DFT-r2SCAN gives KZr₃O₂N₂ (P3̄m1) (remark: the magnetic order is undecided) a largest atomic moment of 0.14 μB, a magnetisation of 0.08 T and a size of the spin polarisation at Fermi level of 72 %.

DFT-r2SCAN gives Na₂Li₈O₅ (C2/m) a shear modulus of 39 GPa and a Young's modulus of 97 GPa.